gaseous InMe2(OMe), name: methoxodimethylindium by ωB97M-V//ωB97X-D3(BJ) -> indium 5p content of the orbital containing the added electron in the relaxed negative ion 43 %, indium 5s content of the orbital containing the added electron in the relaxed negative ion 23 %, carbon 2p content of the orbital containing the added electron in the relaxed negative ion 11 %, oxygen 2p content of the orbital containing the added electron in the relaxed negative ion 5 %, hydrogen 1s content of the orbital containing the added electron in the relaxed negative ion 5 %, added-electron orbital character not attributable to occupied free-atom shells (geometry-optimized anion) 9 %